{"formula": "diffusion of the N self-interstitial along the (10-12) twin boundary in WC-type TaN", "xc": "r²SCAN", "remark": "not checked against measurements", "segregation energy from the same defect in bulk TaN (negative if bound) [eV]": -5.20}